crystal; symmetry; system; method; remark; result
one Mn atom on free-standing pristine monolayer GaSe; -; -; HSE06+rVV10 on r2SCAN+rVV10 geometries; the same calculation in r2SCAN+rVV10 missed its lab check; "binding energy (at its deepest site, against the free atom, positive if bound) 0.53 eV; energy relative to the free atom (at the transition state for passing through) 0.53 eV"
gas-phase electron-impact dissociative ionization InO₂ + e⁻ → O⁺ + InO + 2e⁻; -; -; r2SCAN-D4//ωB97X-D3(BJ); not checked against measurements; thermochemical threshold energy at 0 K 16.46 eV
bare (111) face of copper; -; "reaction toluidine → C7H8N* + H* (by C-H scission; toluidine = p-toluidine), supercell area of 0.88 nm²"; r2SCAN+rVV10; -; "Bader charge of the reacting C atom at the transition state -0.11 e; Bader charge of the reacting H atom at the transition state -0.19 e"
vacuum-separated ZrO₂ (010) slab containing 6 cation planes and constructed from the antipolar orthorhombic structure (space group Pbca); -; hkl for a 10.1 × 5.3 × 5.1 Å cell, ε_biax = -3%, bare; r2SCAN+rVV10; "not checked against measurements; the k-mesh can miss a band edge"; electron affinity (from the bulk band edge, mean of both faces) 3.77 eV
ZrO₂ (polar orthorhombic Pca2₁) doped with Ca on 3.12% of the cation sublattice and charge-balanced by vacancies on 1.56% of O sites; -; film constrained in plane to the (001) net of the polar phase, biaxially strained by -2%, own lowest-energy orientation, alloy modeled by one Zr₃₁CaO₆₃ SQS; DFT (LDA); not checked against measurements; computed band gap (counting any defect levels) 3.5 eV
beta-Si₃N₄; -; Bi substituting for Si, net magnetization 1 μB (q = 0), 0 μB (q = -1), metastable geometry for q = 0; DFT (r2SCAN); "it has rearranged away from the named sites; one charge is never the lowest (negative U); such barriers missed their lab check, and real ones can be far lower"; "classical capture barrier from the configuration-coordinate curves (electron capture at charge 0) 2.24 eV; Marcus capture barrier (hole capture at charge -1) 0.04 eV"
rhombohedral BaTiO₃; #160; Ga substituting for Ba; r2SCAN with HSE06 band edges; "such peaks were too low in GaN; this method missed its lab check on levels"; emission peak if radiative (hole capture at charge -1) 0.96 eV
gas-phase dissociation Ru(cod)(CO)2 → Ru(cod)(CO) + CO; -; cod: 1,5-cyclooctadiene; B2GP-PLYP-D3(BJ)//ωB97X-D3(BJ); not checked against measurements; bond dissociation energy at 0 K 1.90 eV
clean m-HfO₂(-111); -; "C atom (in C3H10NSi; bonded to 3 H and Si; one of 3 alike) of reacted SiMe3(NHSiMe3) (split into C3H9Si (on O) and C3H10NSi (on Hf)), surface coverage 0.76 nm⁻²"; r2SCAN ΔSCF on r2SCAN+rVV10 geometries; "its lab check passed, but had no case like this; other products may be lower"; core-level C 1s binding energy (from the vacuum level of the adsorbate-free surface, calibrated to one measured line) 289.14 eV
polar orthorhombic Hf₀.₅Zr₀.₅O₂ (space group 29) with a cation-site Si fraction of 3.12%; -; zero stress, single Zr₁₆Hf₁₅SiO₆₄ SQS, single domain, axis 1 ∥ long axis, axis 3 ∥ P (fluorite reference); DFT (r2SCAN); not checked against measurements; "elastic constant C44 89 GPa; elastic constant C55 87 GPa; elastic constant C66 121 GPa"
half-Heusler MgNiBi; -; cell and coordinates from the r²SCAN meta-GGA; DFT (r2SCAN); -; mean Fermi velocity 7.39 ×10⁵ m/s
TiC; #225; C lattice sites left vacant at random, concentration 24% on the carbon sublattice, 12.0 per 100 sites overall; r2SCAN on PBEsol geometries; -; "rough share of the projected density of states at the Fermi level (on Ti) 94 %; rough share of the projected density of states at the Fermi level (on C) 6 %"